Calculated properties

Calculations on Ru2MnO4 (space group I41/amd) with PBE+U yield a formation enthalpy of -1.38 eV per atom. Calculations on CuZn4O5 (space group R3m) with DFT (PBE) yield a net magnetic moment μ of 0.05 μB/atom. With DFT (PBE), we obtain for Hg3Cd5Te8 (space group Cm) a mean atomic volume of 36.2 Å^3/atom. With MACE-MPA-0 (machine-learned potential), we obtain for Ni2CuSn (space group P3m1) (-3% biaxial strain in the (0001) plane) an energy relative to the unstrained structure of 23.21 meV per atom and an average in-plane normal stress (+ tensile, − compressive) of -9.379 GPa. Calculations on KLaZr2O6 (space group Amm2) with DFT (PBEsol) yield a lowest ω_opt(Γ) (< 0 if imaginary) of -27.75 cm^-1. Calculations on In2PAs (space group R3m) with DFT (PBE) yield a mean atomic volume of 28.0 Å^3/atom. With PET-OMAD-S+D3(BJ) (machine-learned potential), we obtain for NaLiTa2S6 (space group R32) (at 15 GPa) a mean atomic volume of 16.6 Å^3/atom. Calculations on SnGeO2 (space group P4/nmm) (biaxially strained by +1.6% in the (001) plane, cell otherwise fixed) with LDA (VWN) (remark: doubtful) yield a mh* (harmonic average over directions) of 0.941 m_0. With rVV10, we obtain for W3ReTe8 (space group P-6m2) (at 1.5 GPa) a unit-cell edge length a of 3.594 angstrom, a c-axis lattice parameter of 27.64 angstrom, a density of 9.443 g/cc, a ⟨dNN⟩ of 2.752 angstrom and a mean distance d_avg of the 3 nearest atoms from the Te site of 2.752 angstrom. With MACE-MPA-0 (machine-learned potential), we obtain for GaBiLi2O4 (space group P-3m1) a mean atomic volume of 14.2 Å^3/atom. With DFT (r2SCAN), we obtain for MnVCrO4 (space group C2/c) a maximum spin magnetic moment on a single atom of 4.450 μ_B. Calculations on TiHfBa2O6 (space group Fm-3m) with DFT (PBE) yield a density of 7.169 g/cc, a ⟨dNN⟩ of 2.194 angstrom, a unit-cell edge length a of 8.209 angstrom and a mean distance d_avg of the 6 nearest atoms from the Hf site of 2.099 angstrom. With DFT (PBE), we obtain for VTiTaC3 (space group I4mm) (-0.8% biaxial strain in the (001) plane) a mean atomic volume of 10.1 Å^3/atom. With B3LYP, we obtain for Ge2HfN4 (space group Cc) (+0.5% biaxial strain in the (100) plane) a calculated direct band gap of 3.127 eV. With DFT (PBEsol), we obtain for Mo3WO12 (space group Pm) ([100] axis strained by +2.4%, remaining dimensions unchanged) an average electron effective mass of 1.12 m_0. With revPBE, we obtain for TaScC2 (space group R-3m) a mean atomic volume of 11.9 Å^3/atom. Calculations on MoWCr2N4 (space group P3m1) with SevenNet-l3i5 (machine-learned potential) yield an isotropic shear modulus μ (Hill approximation) of 94.65 GPa, a Young's modulus E in the Hill approximation of 259.0 GPa, an elastic modulus C11 of 475.9 GPa, an elastic modulus C12 of 246.5 GPa, an elastic modulus C13 of 197.1 GPa and an elastic modulus C33 of 749.5 GPa. With DFT (PBE), we obtain for InAlAsSb (space group Pm) a mean atomic volume of 29.7 Å^3/atom. With DFT (PBEsol), we obtain for KSb2 (space group Fd-3m) (remark: doubtful) a formation enthalpy of -0.25 eV per atom. Calculations on SrV2Rh2 (space group Fddd) with DFT (PBE) yield a unit-cell edge length a of 5.829 angstrom, a lattice parameter b of 10.79 angstrom and a c-axis lattice parameter of 12.98 angstrom. Calculations on Y3Sc2InN6 (space group Pm) with DFT (PBEsol) yield a mean atomic volume of 13.0 Å^3/atom. With HSEsol, we obtain for a nanosheet of HfNI (biaxial in-plane strain ε = +1%) a calculated band gap of 1.85 eV. Calculations on MoNbN2 (space group P-3m1) (+1.2% biaxial strain parallel to (10-10)) with DFT (PBE) yield a density of states within about 0.2 eV of the Fermi energy of 0.427 states/eV per atom, an average band velocity magnitude at EF of 5.624 10⁵ m/s, an energy relative to the unstrained structure of 6.444 meV per atom and an average in-plane normal stress (+ tensile, − compressive) of 7.914 GPa. Calculations on SnSi7C8 (space group P3m1) with MACE-MPA-0+D3(BJ) (machine-learned potential) (remark: without LO-TO splitting) yield a maximum zone-center phonon frequency (no LO-TO splitting) of 874 cm^-1.